Calculated properties

r2SCAN with spin–orbit coupling run on ideal β-cristobalite SiO2, hole carriers finished: highest power factor normalised by the relaxation time at 300 K = 42 ×10¹⁰ W/(m K² s), highest power factor normalised by the relaxation time at 600 K = 68 ×10¹⁰ W/(m K² s), highest power factor normalised by the relaxation time at 900 K = 82 ×10¹⁰ W/(m K² s)
HSE06 with spin–orbit coupling run on strontiofluorite (SrF2), conduction-band electrons finished: highest power factor normalised by the relaxation time at 300 K = 3.0 ×10¹⁰ W/(m K² s), highest power factor normalised by the relaxation time at 600 K = 8.4 ×10¹⁰ W/(m K² s), highest power factor normalised by the relaxation time at 900 K = 15 ×10¹⁰ W/(m K² s)
HSE06 with spin–orbit coupling run on orthorhombic SiAs2 (space group #55), hole carriers finished: highest power factor normalised by the relaxation time at 300 K = 6.1 ×10¹⁰ W/(m K² s), highest power factor normalised by the relaxation time at 600 K = 15 ×10¹⁰ W/(m K² s), highest power factor normalised by the relaxation time at 900 K = 23 ×10¹⁰ W/(m K² s)
r2SCAN with spin–orbit coupling run on Sr2SnSeS3 (space group #40), hole carriers finished: highest power factor normalised by the relaxation time at 300 K = 6.7 ×10¹⁰ W/(m K² s), highest power factor normalised by the relaxation time at 600 K = 12 ×10¹⁰ W/(m K² s), highest power factor normalised by the relaxation time at 900 K = 13 ×10¹⁰ W/(m K² s)
HSE06 with spin–orbit coupling run on LiGaBr4 (space group #14), conduction-band electrons finished: highest power factor normalised by the relaxation time at 300 K = 2.9 ×10¹⁰ W/(m K² s), highest power factor normalised by the relaxation time at 600 K = 6.9 ×10¹⁰ W/(m K² s), highest power factor normalised by the relaxation time at 900 K = 11 ×10¹⁰ W/(m K² s)
HSE06 with spin–orbit coupling run on Ba3Zn2As4 (space group C2/m), electrons finished: highest power factor normalised by the relaxation time at 300 K = 4.5 ×10¹⁰ W/(m K² s), highest power factor normalised by the relaxation time at 600 K = 8.6 ×10¹⁰ W/(m K² s), highest power factor normalised by the relaxation time at 900 K = 12 ×10¹⁰ W/(m K² s)
r2SCAN with spin–orbit coupling run on YSnF7 (space group #14), conduction-band electrons finished: highest power factor normalised by the relaxation time at 300 K = 3.5 ×10¹⁰ W/(m K² s), highest power factor normalised by the relaxation time at 600 K = 9.6 ×10¹⁰ W/(m K² s), highest power factor normalised by the relaxation time at 900 K = 14 ×10¹⁰ W/(m K² s)
r2SCAN with spin–orbit coupling run on Ba2Cu2ZrS5 (space group #12), hole carriers (remark: The undoped crystal's own electrons and holes change the coefficient by 10 μV/K or more up to 10¹⁹ per cm³ at 600 K and up to 10²⁰ at 900 K, and the second set's often at heavier doping and lower temperature too. Those values, of which some even have their sign reversed, hang on the gap, and on giving electrons and holes the same relaxation time. r2SCAN usually makes a gap too narrow. HSE06 gives these bands a gap of 0.95 eV) finished: (PF/τ)_max (300 K, abs(S) ≥ 100 μV/K) = 4.6 ×10¹⁰ W/(m K² s)